{"compound": "Si28B24N54C8H10 model of amorphous SiBCN with 8 at.% hydrogen", "system": "reaction B-N + HF → B-F + H-N of one molecule with one B-N bond, at one 1.51 Å bond picked as typical, with the attacked B bonded to 2 N and 1 C, and the leaving N to 1 B and 2 Si at angles of 124° and 140° to the bond, at the transition state", "method": "r²SCAN+rVV10", "remark": "the glass is a bond-switching model; the attacked bond doesn't fully break", "Bader charge of the attacked B [e]": 2.18, "Bader charge of the leaving N [e]": -2.16, "Bader charge of the molecule's F [e]": -0.77, "Bader charge of the transferred H [e]": 0.62}